Relaxed structures from a DFT study of Ba on Zr's site in HfZrO4 (P21)

They can include metastable forms and reference structures, such as a clean host or a free molecule. Learned potentials proposed many of the starting structures, and made any amorphous part.

A periodic cell (BaHf16O64Zr15, charge +3, atomic moments summing to 0.9 μB), relaxed in r2SCAN with forces of up to 0.39 eV/Å left:
96
Lattice="-0.0046 0 10.5321 10.0993 0 5.2652 -0.0023 10.1551 5.266" pbc="T T T"
O 2.402 0.61 1.589
Ba 1.536 2.771 2.703
O 3.857 3.488 3.826
O 0.137 6.398 3.838
O 0.092 1.285 4.046
O 5.284 1.293 3.978
O 2.743 0.808 4.36
O 2.788 5.854 4.523
O 7.991 0.743 4.578
Hf 1.089 0.047 5.421
Hf 3.678 2.231 5.512
Hf 1.115 5.211 5.482
O 2.087 3.367 5.943
O 2.038 8.116 5.948
O 7.219 3.313 5.969
O 9.868 1.283 6.505
O 4.772 6.346 6.487
O 4.998 1.186 6.55
O 4.792 3.751 6.663
O 2.43 1.012 6.971
O 7.242 0.72 7.189
O 7.148 5.775 7.208
O 2.064 5.719 7.287
Zr 6.299 2.558 7.711
Zr 1.158 7.647 7.745
Zr 6.234 7.612 7.746
Zr 1.114 2.658 7.755
Zr 8.963 0.114 8.075
Zr 3.829 5.106 8.07
Zr 8.906 5.064 8.07
Zr 4.064 10.151 8.127
O 7.983 3.229 8.59
O 2.882 8.416 8.585
O 7.917 8.375 8.592
O 2.825 3.234 8.882
O 0.265 1.292 9.142
O 0.083 6.412 9.136
O 5.15 6.378 9.13
O 5.116 1.282 9.151
O 5.34 3.874 9.241
O 0.2 3.858 9.334
O 0.211 8.93 9.306
O 5.277 8.898 9.308
O 10.095 3.993 9.526
O 7.816 0.793 9.833
O 2.774 5.879 9.844
O 7.821 5.891 9.803
Hf 4.14 2.605 10.32
Hf 8.897 7.625 10.332
Hf 3.828 7.652 10.322
Hf 8.891 2.577 10.417
Hf 0.974 5.282 10.614
Hf 6.196 5.16 10.682
Hf 6.343 10.15 10.687
O 2.362 1.644 11.04
O 7.13 3.308 11.221
O 7.256 8.342 11.23
O 2.199 8.45 11.262
O 4.826 6.417 11.726
O 4.893 1.279 11.757
O 9.933 1.329 11.835
O 9.802 6.39 11.764
O 4.648 3.862 11.866
O 4.903 8.863 11.854
O 9.893 8.932 11.917
O 9.822 3.842 12.012
O 2.069 5.647 12.404
O 7.2 0.723 12.464
O 7.115 5.763 12.476
Zr 6.26 2.533 12.968
Zr 1.081 7.635 12.967
Zr 6.284 7.661 13.011
Zr 3.964 10.047 13.202
Zr 8.91 0.061 13.333
Zr 8.827 5.112 13.338
Zr 3.876 5.382 13.297
O 2.986 8.109 13.719
O 7.897 3.259 13.918
O 7.965 8.378 13.854
O 5.287 3.879 14.401
O 5.229 6.433 14.462
O 0.177 8.888 14.514
O 5.308 8.917 14.517
O 2.85 9.894 14.926
O 7.838 5.868 15.121
Hf 3.819 7.688 15.639
Hf 8.861 7.71 15.596
Hf 8.966 2.584 15.703
Hf 1.004 10.101 15.934
Hf 6.196 5.13 16.039
Hf 6.226 10.132 15.952
O 7.201 8.363 16.503
O 9.846 6.49 17.001
O 9.887 3.97 17.056
O 4.839 8.879 17.178
O 9.893 8.972 17.159

A periodic cell (BaHf32O128Zr31, charge -2), relaxed in r2SCAN:
192
Lattice="10.1016 -10.1551 -0.0009 -10.1016 -10.1551 0.0009 -10.097 0 -10.5312" pbc="T T T"
Hf -13.957 -15.255 -10.362
Hf -8.932 -15.206 -10.383
Hf -19.051 -10.216 -10.372
Hf -8.928 -10.141 -10.359
Hf -3.877 -10.143 -10.369
Hf -13.969 -5.065 -10.352
Hf -8.912 -5.071 -10.354
Hf -13.992 -10.146 -10.342
O -7.764 -16.837 -10.039
O -2.905 -6.942 -9.865
O -7.973 -2.005 -9.935
O -12.952 -11.951 -9.831
O -2.853 -11.957 -9.845
O -7.892 -11.932 -9.837
O -12.927 -6.864 -9.819
O -7.897 -6.893 -9.844
O -5.219 -13.926 -9.353
O -0.3 -9.016 -9.421
O -10.455 -16.377 -9.319
O -10.275 -13.893 -9.318
O -15.383 -8.868 -9.299
O -10.302 -8.87 -9.32
O -5.264 -8.883 -9.341
O -10.298 -3.834 -9.329
O -5.232 -3.818 -9.336
O -5.166 -16.458 -9.14
O -0.214 -11.489 -9.139
O -15.338 -11.442 -9.138
O -10.281 -11.39 -9.13
O -5.236 -11.411 -9.13
O -10.261 -6.346 -9.127
O -5.237 -6.346 -9.13
O -12.994 -14.541 -8.608
O -7.928 -14.511 -8.61
O -2.882 -14.509 -8.599
O -18.045 -9.936 -8.641
O -13.014 -9.454 -8.599
O -2.93 -9.489 -8.602
O -7.952 -9.448 -8.608
O -7.945 -4.419 -8.59
Zr -13.958 -12.701 -8.065
Zr -8.92 -12.674 -8.068
Zr -3.864 -12.661 -8.076
Zr -8.91 -7.603 -8.061
Zr -3.865 -7.627 -8.067
Zr -8.896 -2.524 -8.082
Ba -8.802 -17.781 -7.956
Zr -13.97 -7.582 -8.038
Zr -11.273 -15.241 -7.737
Zr -6.184 -15.164 -7.724
Zr -16.321 -10.197 -7.702
Zr -1.197 -10.168 -7.738
Zr -11.288 -10.127 -7.732
Zr -6.241 -10.142 -7.738
Zr -11.269 -5.077 -7.744
Zr -6.223 -5.073 -7.733
O -12.259 -11.972 -7.198
O -7.201 -11.982 -7.188
O -2.156 -11.996 -7.182
O -12.19 -6.955 -7.217
O -7.192 -6.92 -7.2
O -2.162 -6.937 -7.216
O -7.147 -1.935 -7.196
O -6.814 -16.928 -7.101
O -9.911 -13.939 -6.676
O -9.907 -8.882 -6.668
O -4.914 -8.872 -6.676
O -9.9 -3.822 -6.681
O -4.864 -3.808 -6.668
O -4.843 -13.917 -6.648
O -14.942 -8.875 -6.623
O 0.228 -11.476 -6.48
O -14.946 -11.427 -6.459
O -9.911 -11.41 -6.471
O -4.862 -11.403 -6.466
O 0.008 -9.033 -6.471
O -9.883 -6.344 -6.473
O -4.842 -6.341 -6.469
O -4.602 -16.466 -6.447
O -0.016 -6.227 -6.276
O -7.256 -14.453 -5.953
O -2.161 -14.501 -5.96
O -12.287 -9.418 -5.956
O -7.261 -9.418 -5.96
O -2.329 -9.39 -5.99
O 2.812 -9.359 -6.008
O -2.233 -4.287 -5.984
O -7.225 -4.373 -5.945
Hf -6.143 -17.731 -5.412
Hf -11.277 -12.69 -5.449
Hf -6.228 -12.682 -5.428
Hf -1.158 -12.697 -5.442
Hf -11.259 -7.608 -5.44
Hf -6.223 -7.607 -5.441
Hf -1.218 -7.645 -5.393
Hf -6.223 -2.554 -5.429
Hf -8.934 -15.215 -5.071
Hf -3.832 -15.198 -5.075
Hf -8.934 -10.152 -5.096
Hf -3.912 -10.155 -5.087
Hf -13.97 -10.148 -5.093
Hf 1.143 -10.142 -5.09
Hf -8.925 -5.076 -5.108
Hf -3.876 -5.062 -5.102
O -7.913 -11.958 -4.568
O -2.855 -11.961 -4.57
O 2.202 -11.958 -4.579
O -7.912 -6.886 -4.592
O 2.199 -6.878 -4.606
O -2.845 -1.793 -4.565
O -2.801 -17.017 -4.527
O -2.863 -6.852 -4.548
O -0.184 -13.951 -4.071
O -5.242 -13.95 -4.055
O -10.291 -8.877 -4.07
O -5.262 -8.871 -4.054
O -5.238 -3.804 -4.061
O -0.204 -3.799 -4.065
O -0.225 -8.869 -3.982
O 4.877 -8.89 -4.04
O -5.204 -16.494 -3.867
O -0.169 -16.49 -3.881
O -10.29 -11.42 -3.867
O -0.187 -11.412 -3.868
O 4.872 -11.421 -3.866
O -5.231 -6.332 -3.882
O -5.25 -11.418 -3.849
O -0.152 -6.344 -3.774
O -2.882 -19.595 -3.355
O 2.161 -14.519 -3.355
O 2.158 -9.445 -3.36
O -7.943 -14.519 -3.323
O -2.869 -14.501 -3.321
O -7.952 -9.473 -3.34
O -2.903 -9.442 -3.336
O -2.887 -4.37 -3.341
Zr -3.837 -17.763 -2.785
Zr -8.924 -12.679 -2.8
Zr -3.867 -12.669 -2.791
Zr 1.19 -12.677 -2.805
Zr -8.903 -7.605 -2.803
Zr -3.878 -7.596 -2.797
Zr 1.19 -7.609 -2.783
Zr -3.86 -2.527 -2.799
Zr -6.223 -15.221 -2.472
Zr -1.161 -15.226 -2.47
Zr -11.287 -10.141 -2.465
Zr 3.871 -10.13 -2.475
Zr -6.234 -5.063 -2.476
Zr -1.178 -5.073 -2.457
Zr -6.247 -10.135 -2.444
Zr -1.19 -10.13 -2.447
O -7.135 -6.947 -2.024
O -2.143 -17.044 -1.91
O -7.205 -11.988 -1.932
O -2.16 -11.975 -1.92
O 2.891 -11.955 -1.941
O -2.159 -6.92 -1.917
O 2.915 -6.915 -1.946
O -2.157 -1.844 -1.923
O -4.858 -13.96 -1.406
O 0.169 -13.945 -1.413
O -9.93 -8.881 -1.425
O -4.853 -8.887 -1.393
O 0.189 -8.879 -1.376
O 5.228 -8.873 -1.404
O -4.858 -3.798 -1.409
O 0.196 -3.811 -1.402
O 0.251 -16.495 -1.271
O -4.848 -16.493 -1.214
O -9.924 -11.437 -1.222
O -4.857 -11.416 -1.195
O 0.197 -11.414 -1.201
O 5.244 -11.411 -1.209
O -4.83 -6.325 -1.216
O 0.2 -6.344 -1.171
O 2.831 -14.414 -0.76
O -2.194 -14.488 -0.69
O -7.273 -9.394 -0.691
O -2.205 -9.417 -0.682
O 2.845 -9.404 -0.71
O 7.858 -9.417 -0.747
O 2.888 -4.393 -0.702
O -2.186 -4.348 -0.691
Hf -1.151 -17.76 -0.167
Hf -6.22 -12.724 -0.178
Hf -1.175 -12.683 -0.165
Hf 3.872 -12.678 -0.188
Hf -6.194 -7.589 -0.194
Hf -1.17 -7.606 -0.155
Hf 3.884 -7.608 -0.175
Hf -1.172 -2.553 -0.161

A periodic cell (BaHf32O128Zr31), relaxed in r2SCAN:
192
Lattice="10.1016 -10.1551 -0.0009 -10.1016 -10.1551 0.0009 -10.097 0 -10.5312" pbc="T T T"
Hf -13.958 -15.255 -10.368
Hf -8.936 -15.219 -10.399
Hf -13.979 -10.177 -10.377
Hf -8.927 -10.142 -10.363
Hf -3.848 -10.13 -10.353
Hf -13.972 -5.071 -10.362
Hf -8.92 -5.062 -10.354
Hf -19.021 -10.174 -10.346
O -7.788 -16.881 -10.042
O -7.91 -6.892 -9.863
O -2.87 -6.919 -9.856
O -7.952 -1.976 -9.911
O -12.94 -11.964 -9.841
O -7.887 -11.933 -9.837
O -2.837 -11.948 -9.84
O -12.958 -6.882 -9.827
O -5.224 -13.902 -9.354
O -10.374 -16.396 -9.256
O -10.264 -13.896 -9.33
O -15.359 -8.883 -9.324
O -10.304 -8.871 -9.334
O -5.261 -8.876 -9.339
O -0.196 -8.934 -9.344
O -10.309 -3.817 -9.325
O -5.235 -3.826 -9.343
O -5.246 -16.467 -9.12
O -15.311 -11.46 -9.149
O -10.272 -11.39 -9.142
O -5.215 -11.401 -9.134
O -0.19 -11.448 -9.137
O -10.295 -6.345 -9.131
O -5.239 -6.348 -9.143
O -17.959 -9.835 -8.664
O -12.989 -14.548 -8.616
O -7.933 -14.538 -8.615
O -2.909 -14.509 -8.601
O -13.011 -9.481 -8.607
O -2.899 -9.464 -8.6
O -7.946 -9.442 -8.627
O -7.959 -4.421 -8.596
Zr -13.939 -12.727 -8.065
Zr -8.928 -12.659 -8.071
Zr -3.819 -12.623 -8.073
Zr -13.967 -7.671 -8.106
Zr -8.912 -7.596 -8.076
Zr -3.865 -7.612 -8.072
Zr -8.896 -2.53 -8.084
Ba -8.53 -17.67 -7.823
Zr -6.159 -14.991 -7.812
Zr -11.262 -15.252 -7.749
Zr -16.265 -10.241 -7.726
Zr -11.263 -10.134 -7.742
Zr -6.229 -10.136 -7.748
Zr -1.144 -10.105 -7.741
Zr -11.293 -5.065 -7.743
Zr -6.228 -5.073 -7.739
O -12.251 -11.961 -7.202
O -7.18 -12.001 -7.217
O -2.133 -11.971 -7.189
O -12.306 -6.901 -7.176
O -7.202 -6.917 -7.206
O -2.166 -6.929 -7.197
O -7.149 -1.93 -7.197
O -9.922 -13.919 -6.684
O -4.84 -13.908 -6.651
O -9.911 -8.864 -6.679
O -4.888 -8.873 -6.679
O -9.926 -3.812 -6.68
O -4.873 -3.82 -6.674
O -6.193 -16.812 -6.647
O -4.752 -16.49 -6.608
O -14.923 -11.456 -6.453
O -9.893 -11.397 -6.489
O -4.855 -11.399 -6.47
O 0.225 -11.449 -6.483
O 0.082 -8.955 -6.502
O -14.973 -8.894 -6.545
O -9.924 -6.34 -6.484
O -4.854 -6.344 -6.477
O 0.005 -6.204 -6.304
O 2.762 -9.425 -6.084
O -2.206 -14.492 -5.96
O -7.286 -14.437 -6.018
O -12.27 -9.417 -5.972
O -7.252 -9.422 -5.978
O -2.262 -9.406 -5.975
O -7.246 -4.359 -5.955
O -2.233 -4.279 -5.986
Hf -11.272 -12.681 -5.46
Hf -1.174 -12.694 -5.451
Hf -6.232 -12.67 -5.434
Hf -11.264 -7.606 -5.439
Hf -6.224 -7.612 -5.444
Hf -1.2 -7.619 -5.41
Hf -6.221 -2.56 -5.425
Hf -8.964 -15.142 -5.081
Hf -13.913 -10.184 -5.096
Hf 1.091 -10.163 -5.098
Hf -8.927 -10.139 -5.1
Hf -3.89 -10.149 -5.101
Hf -8.934 -5.079 -5.117
Hf -3.874 -5.071 -5.115
Hf -6.408 -18.132 -5.015
Hf -3.84 -15.216 -5.017
O 2.093 -6.833 -4.68
O -2.839 -17.008 -4.55
O -7.913 -11.953 -4.579
O -2.854 -11.968 -4.57
O 2.214 -11.914 -4.556
O -7.92 -6.881 -4.607
O -2.864 -6.864 -4.56
O -2.828 -1.804 -4.561
O -5.254 -13.975 -4.068
O -0.196 -13.948 -4.073
O -10.276 -8.86 -4.074
O -5.251 -8.88 -4.069
O -5.238 -3.819 -4.068
O -0.222 -3.769 -4.052
O -0.181 -8.872 -3.976
O -5.228 -16.56 -3.878
O -0.184 -16.487 -3.886
O 4.882 -11.452 -3.859
O -10.276 -11.399 -3.872
O -5.242 -11.429 -3.865
O -0.18 -11.405 -3.869
O 4.986 -8.987 -3.919
O -5.235 -6.34 -3.887
O -0.2 -6.319 -3.79
O 2.389 -9.208 -3.557
O -2.814 -19.581 -3.357
O 2.157 -14.515 -3.363
O -7.942 -9.459 -3.354
O -7.947 -14.516 -3.341
O -2.897 -14.526 -3.335
O -2.891 -9.443 -3.344
O -2.899 -4.38 -3.34
Zr -3.797 -17.766 -2.751
Zr -8.924 -12.663 -2.792
Zr -3.874 -12.666 -2.792
Zr 1.184 -12.695 -2.813
Zr -8.904 -7.601 -2.813
Zr -3.874 -7.597 -2.813
Zr 1.134 -7.554 -2.776
Zr -3.844 -2.542 -2.797
Zr -6.228 -15.229 -2.483
Zr -1.157 -15.227 -2.462
Zr -6.24 -10.141 -2.466
Zr -6.228 -5.063 -2.487
Zr -1.197 -5.051 -2.45
Zr 3.919 -10.168 -2.419
Zr -11.249 -10.131 -2.448
Zr -1.201 -10.135 -2.447
O -7.141 -6.936 -2.031
O 2.904 -6.913 -1.98
O -2.122 -17.043 -1.903
O -7.195 -11.997 -1.942
O -2.16 -11.978 -1.932
O 2.879 -11.938 -1.935
O -2.16 -6.916 -1.911
O -2.143 -1.838 -1.922
O -4.86 -13.97 -1.418
O 0.174 -13.948 -1.419
O -9.9 -8.864 -1.4
O -4.838 -8.896 -1.414
O 0.206 -8.875 -1.399
O 5.258 -8.881 -1.368
O -4.862 -3.797 -1.405
O 0.191 -3.801 -1.397
O 0.241 -16.484 -1.266
O -4.851 -16.501 -1.217
O -9.894 -11.422 -1.211
O -4.853 -11.429 -1.21
O 0.2 -11.414 -1.212
O 5.258 -11.412 -1.203
O -4.833 -6.328 -1.218
O 0.194 -6.334 -1.18
O 2.837 -14.416 -0.753
O 2.839 -9.407 -0.751
O -2.192 -14.487 -0.705
O -7.248 -9.404 -0.724
O -2.19 -9.421 -0.684
O 7.908 -9.412 -0.71
O 2.875 -4.393 -0.713
O -2.2 -4.34 -0.682
Hf -6.224 -12.732 -0.186
Hf -1.169 -12.689 -0.174
Hf 3.867 -12.668 -0.202
Hf -6.204 -7.604 -0.229
Hf -1.174 -7.603 -0.165
Hf 3.882 -7.605 -0.178
Hf -1.154 -2.529 -0.163
Hf -1.105 -17.757 -0.121

A periodic cell (BaHf32O128Zr31, charge +2), relaxed in r2SCAN:
192
Lattice="10.1016 -10.1551 -0.0009 -10.1016 -10.1551 0.0009 -10.097 0 -10.5312" pbc="T T T"
Hf -13.942 -15.273 -10.376
Hf -8.943 -15.207 -10.408
Hf -13.971 -10.161 -10.364
Hf -8.934 -10.13 -10.371
Hf -3.861 -10.119 -10.362
Hf -13.988 -5.058 -10.372
Hf -8.929 -5.048 -10.365
O -7.805 -16.874 -10.038
O -12.936 -11.954 -9.853
O -2.893 -6.925 -9.862
O -7.901 -6.835 -9.85
O -7.89 -11.918 -9.836
O -2.863 -11.944 -9.842
O -12.978 -6.892 -9.832
O -7.815 -1.553 -9.745
O -5.238 -13.89 -9.351
O -0.145 -8.903 -9.362
O -5.202 -3.832 -9.363
O -10.389 -16.394 -9.274
O -10.266 -13.884 -9.335
O -15.463 -8.898 -9.254
O -10.317 -8.857 -9.344
O -5.269 -8.867 -9.339
O -10.285 -3.786 -9.32
O -0.202 -11.437 -9.187
O -5.253 -16.454 -9.143
O -15.283 -11.479 -9.145
O -10.277 -11.375 -9.149
O -5.225 -11.388 -9.136
O -10.302 -6.323 -9.139
O -5.245 -6.34 -9.142
O -17.97 -10.519 -8.846
O -7.919 -4.278 -8.653
O -12.974 -14.562 -8.63
O -7.948 -14.542 -8.612
O -2.915 -14.502 -8.614
O -13.054 -9.473 -8.6
O -7.948 -9.415 -8.642
O -2.899 -9.447 -8.612
Zr -13.891 -12.769 -8.071
Zr -8.934 -12.647 -8.078
Zr -3.841 -12.617 -8.074
Zr -13.985 -7.645 -8.122
Zr -8.923 -7.588 -8.079
Zr -3.885 -7.601 -8.061
Zr -8.95 -2.507 -8.007
Ba -8.542 -17.705 -7.857
Zr -11.243 -15.251 -7.752
Zr -6.171 -14.986 -7.811
Zr -6.244 -10.129 -7.752
Zr -1.183 -10.119 -7.752
Zr -6.241 -5.053 -7.75
Zr -11.269 -10.122 -7.748
Zr -11.315 -5.062 -7.75
Zr -16.123 -10.305 -7.635
O -12.24 -11.957 -7.211
O -7.188 -11.994 -7.213
O -2.133 -11.974 -7.2
O -12.337 -6.884 -7.178
O -7.225 -6.881 -7.209
O -2.172 -6.917 -7.203
O -7.115 -1.975 -7.162
O -6.231 -16.846 -6.697
O -9.917 -13.915 -6.682
O -4.841 -13.906 -6.652
O -9.924 -8.853 -6.693
O -4.904 -8.865 -6.677
O -9.933 -3.804 -6.682
O -4.876 -3.821 -6.68
O -4.8 -16.491 -6.622
O -14.892 -11.461 -6.454
O 0.214 -11.454 -6.485
O -9.893 -11.384 -6.497
O -4.862 -11.393 -6.469
O 0.064 -8.972 -6.538
O -14.963 -8.904 -6.505
O -9.944 -6.328 -6.492
O -4.861 -6.339 -6.487
O 0.041 -6.226 -6.341
O 2.721 -9.417 -6.244
O -2.216 -14.485 -5.963
O -7.279 -14.435 -6.018
O -12.271 -9.412 -5.975
O -7.269 -9.401 -5.984
O -2.28 -9.407 -5.98
O -7.257 -4.375 -5.957
O -2.236 -4.268 -5.999
Hf -11.268 -12.676 -5.464
Hf -6.231 -7.596 -5.451
Hf -6.236 -12.665 -5.438
Hf -1.199 -12.695 -5.443
Hf -11.279 -7.596 -5.447
Hf -1.208 -7.62 -5.432
Hf -6.238 -2.591 -5.402
Hf -8.964 -15.145 -5.1
Hf -13.897 -10.166 -5.068
Hf 1.077 -10.158 -5.106
Hf -8.934 -10.129 -5.107
Hf -3.917 -10.13 -5.101
Hf -8.948 -5.08 -5.116
Hf -3.871 -5.08 -5.122
Hf -6.425 -18.141 -5.035
Hf -3.86 -15.209 -5.032
O 2.092 -6.831 -4.684
O -2.866 -17 -4.56
O -2.873 -11.955 -4.583
O -7.903 -11.94 -4.555
O 2.206 -11.897 -4.565
O -7.935 -6.875 -4.608
O -2.87 -6.871 -4.564
O -2.816 -1.78 -4.554
O -5.263 -13.966 -4.066
O -0.206 -13.938 -4.077
O -10.288 -8.856 -4.097
O -5.276 -8.87 -4.059
O -5.232 -3.829 -4.066
O -0.218 -3.766 -4.059
O -0.183 -8.867 -3.997
O -5.271 -16.554 -3.899
O -0.204 -16.481 -3.896
O 4.877 -11.45 -3.87
O -10.275 -11.401 -3.882
O -0.191 -11.394 -3.886
O 4.969 -8.974 -3.916
O -5.242 -6.339 -3.896
O -5.265 -11.417 -3.847
O -0.204 -6.312 -3.811
O 2.403 -9.2 -3.639
O -2.837 -19.545 -3.36
O -7.949 -14.503 -3.352
O -2.913 -14.519 -3.351
O 2.156 -14.498 -3.376
O -7.959 -9.453 -3.34
O -2.911 -9.443 -3.341
O -2.897 -4.376 -3.35
Zr -3.835 -17.73 -2.763
Zr -8.921 -12.67 -2.81
Zr -3.859 -12.652 -2.823
Zr 1.177 -12.683 -2.818
Zr -8.907 -7.576 -2.839
Zr -3.883 -7.594 -2.816
Zr 1.124 -7.545 -2.792
Zr -3.858 -2.547 -2.804
Zr -6.249 -15.217 -2.491
Zr -1.166 -15.21 -2.473
Zr -11.304 -10.145 -2.505
Zr -6.263 -10.125 -2.452
Zr -1.208 -10.126 -2.456
Zr -6.232 -5.056 -2.493
Zr -1.198 -5.048 -2.461
Zr 3.918 -10.161 -2.42
O -7.149 -6.917 -2.032
O 2.875 -6.873 -1.966
O -2.157 -17.016 -1.901
O -2.153 -11.978 -1.949
O 2.869 -11.923 -1.942
O -2.166 -6.912 -1.92
O -2.163 -1.837 -1.928
O -7.245 -11.949 -1.833
O -9.967 -8.845 -1.462
O -4.864 -13.941 -1.42
O 0.171 -13.94 -1.426
O -4.871 -8.893 -1.381
O 0.196 -8.867 -1.411
O 5.254 -8.859 -1.368
O -4.865 -3.788 -1.403
O 0.181 -3.788 -1.397
O 0.228 -16.478 -1.28
O -4.88 -16.477 -1.226
O -9.926 -11.428 -1.241
O -4.83 -11.419 -1.217
O 0.199 -11.402 -1.22
O 5.246 -11.396 -1.214
O -4.833 -6.317 -1.234
O 0.189 -6.325 -1.192
O 2.833 -14.407 -0.755
O 2.821 -9.376 -0.779
O -2.196 -14.477 -0.715
O -2.2 -9.418 -0.685
O 7.918 -9.426 -0.707
O -7.325 -9.336 -0.688
O -2.202 -4.346 -0.681
O 2.842 -4.271 -0.714
Hf -6.089 -12.732 -0.219
Hf -1.161 -12.677 -0.184
Hf 3.857 -12.656 -0.207
Hf -6.21 -7.574 -0.231
Hf -1.182 -7.592 -0.18
Hf 3.871 -7.594 -0.173
Hf -1.197 -2.537 -0.163
Hf -1.145 -17.724 -0.144
Hf -9.091 -10.083 -0.012

A periodic cell (BaHf32O128Zr31, charge +4), relaxed in r2SCAN with forces of up to 0.11 eV/Å left:
192
Lattice="10.1016 -10.1551 -0.0009 -10.1016 -10.1551 0.0009 -10.097 0 -10.5312" pbc="T T T"
Hf -9.062 -15.041 -10.452
Hf -13.942 -15.246 -10.373
Hf -19.193 -10.268 -10.372
Hf -13.914 -10.235 -10.378
Hf -8.908 -10.136 -10.361
Hf -3.843 -10.127 -10.356
Hf -8.902 -5.051 -10.355
Hf -13.956 -5.018 -10.349
O -17.758 -8.622 -10.112
O -12.939 -11.979 -9.833
O -7.907 -11.989 -9.837
O -2.844 -11.965 -9.836
O -13.007 -6.877 -9.836
O -7.885 -6.871 -9.848
O -2.818 -6.889 -9.85
O -7.975 -2.036 -9.809
O -10.243 -16.381 -9.295
O -10.295 -13.851 -9.331
O -5.227 -13.899 -9.328
O -15.246 -8.914 -9.332
O -10.278 -8.862 -9.329
O -5.247 -8.868 -9.346
O -0.212 -8.933 -9.302
O -10.312 -3.823 -9.317
O -5.229 -3.822 -9.328
O -5.404 -16.478 -9.193
O -15.282 -11.466 -9.121
O -10.258 -11.375 -9.137
O -5.219 -11.397 -9.144
O -0.181 -11.44 -9.127
O -10.302 -6.348 -9.126
O -5.211 -6.343 -9.138
O -17.72 -9.613 -9.006
O -7.968 -14.709 -8.649
O -12.98 -14.555 -8.616
O -2.91 -14.523 -8.595
O -12.956 -9.486 -8.591
O -2.9 -9.467 -8.599
O -7.925 -9.443 -8.626
O -7.957 -4.451 -8.569
Zr -3.817 -12.615 -8.058
Zr -13.884 -7.687 -8.099
Zr -8.897 -7.583 -8.079
Zr -3.847 -7.608 -8.074
Zr -13.897 -12.76 -8.037
Zr -8.924 -12.648 -8.049
Zr -8.881 -2.581 -8.036
Ba -8.499 -17.612 -7.882
Zr -11.255 -15.26 -7.752
Zr -6.168 -14.969 -7.783
Zr -6.207 -10.125 -7.755
Zr -16.1 -10.218 -7.651
Zr -11.208 -10.114 -7.724
Zr -1.148 -10.085 -7.725
Zr -11.278 -5.066 -7.726
Zr -6.218 -5.089 -7.731
O -7.164 -12.027 -7.221
O -12.223 -11.942 -7.208
O -2.137 -11.947 -7.175
O -12.263 -6.918 -7.173
O -7.2 -6.907 -7.161
O -2.129 -6.92 -7.21
O -7.168 -1.768 -7.187
O -6.171 -16.813 -6.665
O -4.738 -16.467 -6.676
O -9.926 -13.917 -6.694
O -9.865 -8.854 -6.654
O -4.862 -8.866 -6.696
O -9.934 -3.82 -6.655
O -4.887 -3.804 -6.665
O -4.83 -13.899 -6.627
O -14.884 -11.44 -6.45
O -9.841 -11.393 -6.484
O -4.849 -11.396 -6.482
O 0.23 -11.431 -6.489
O -14.905 -8.887 -6.535
O 0.139 -8.911 -6.537
O -9.894 -6.337 -6.46
O -4.838 -6.334 -6.461
O 0.054 -6.196 -6.329
O 2.772 -9.357 -6.198
O -2.205 -14.489 -5.957
O -7.292 -14.416 -6.038
O -7.219 -9.422 -5.959
O -2.21 -9.372 -5.974
O -7.273 -4.287 -5.967
O -2.244 -4.261 -6.01
O -12.22 -9.419 -5.946
Hf -11.281 -12.667 -5.49
Hf -1.159 -12.69 -5.452
Hf -6.205 -7.602 -5.451
Hf -6.219 -12.675 -5.44
Hf -11.236 -7.604 -5.414
Hf -1.147 -7.596 -5.423
Hf -6.217 -2.544 -5.419
Hf -3.815 -10.168 -5.158
Hf -8.945 -15.143 -5.084
Hf -13.864 -10.173 -5.062
Hf -8.895 -10.12 -5.088
Hf 1.119 -10.139 -5.128
Hf -8.925 -5.065 -5.094
Hf -3.875 -5.05 -5.108
Hf -6.396 -18.111 -5.002
Hf -3.84 -15.214 -5.029
O 2.127 -6.791 -4.664
O -2.825 -17 -4.557
O -2.829 -11.966 -4.566
O 2.235 -11.878 -4.552
O -2.829 -6.834 -4.564
O -2.824 -1.808 -4.556
O -7.858 -11.901 -4.494
O -7.846 -6.826 -4.488
O -5.245 -13.974 -4.059
O -0.182 -13.936 -4.06
O -5.16 -8.874 -4.129
O -5.256 -3.823 -4.056
O -0.229 -3.761 -4.065
O -0.149 -8.855 -3.994
O -10.221 -8.847 -4.036
O -5.226 -16.556 -3.894
O -0.165 -16.483 -3.868
O -5.197 -11.458 -3.904
O -10.29 -11.389 -3.899
O -0.161 -11.378 -3.889
O 4.893 -11.449 -3.864
O 5.008 -8.978 -3.921
O -5.246 -6.362 -3.851
O -0.164 -6.301 -3.799
O 2.43 -9.181 -3.611
O -2.791 -19.555 -3.354
O -7.922 -14.43 -3.354
O -2.895 -14.541 -3.329
O 2.168 -14.499 -3.325
O -7.842 -9.37 -3.333
O -2.886 -9.449 -3.343
O -2.904 -4.385 -3.336
Zr -9.052 -12.702 -2.854
Zr -3.79 -7.578 -2.868
Zr -3.796 -17.742 -2.758
Zr -3.83 -12.69 -2.78
Zr 1.2 -12.649 -2.835
Zr -8.895 -7.582 -2.798
Zr 1.157 -7.548 -2.766
Zr -3.852 -2.542 -2.795
Zr -6.087 -10.123 -2.691
Zr -6.219 -15.213 -2.475
Zr -1.166 -15.224 -2.477
Zr -1.166 -10.114 -2.464
Zr -6.226 -5.057 -2.469
Zr -1.202 -5.081 -2.46
Zr 3.94 -10.165 -2.417
Zr -11.269 -10.129 -2.446
O 2.908 -6.876 -1.966
O -2.083 -17.055 -1.905
O -2.137 -11.955 -1.933
O 2.893 -11.951 -1.919
O -2.107 -6.941 -1.92
O -2.153 -1.835 -1.925
O -7.263 -11.847 -1.843
O -7.211 -6.977 -1.655
O -4.874 -13.946 -1.399
O 0.168 -13.901 -1.417
O -9.848 -8.905 -1.38
O -4.928 -8.881 -1.416
O 0.212 -8.859 -1.394
O 5.281 -8.872 -1.371
O -4.895 -3.79 -1.395
O 0.163 -3.821 -1.416
O -4.811 -11.429 -1.258
O -4.708 -6.291 -1.282
O -4.831 -16.487 -1.222
O 0.288 -16.466 -1.234
O -9.926 -11.478 -1.239
O 0.217 -11.386 -1.224
O 5.265 -11.408 -1.204
O 0.21 -6.331 -1.169
O -7.285 -10.62 -1.01
O 2.845 -9.395 -0.766
O -2.178 -14.466 -0.713
O 2.849 -14.504 -0.688
O -2.193 -9.409 -0.69
O 7.945 -9.421 -0.698
O -2.216 -4.339 -0.693
O 2.862 -4.309 -0.726
Hf 3.879 -12.661 -0.188
Hf -1.171 -12.631 -0.192
Hf -5.899 -7.566 -0.223
Hf -1.152 -7.597 -0.154
Hf 3.897 -7.599 -0.178
Hf -1.192 -2.573 -0.16
Hf -1.094 -17.754 -0.118
Hf -6.185 -12.703 -0.096
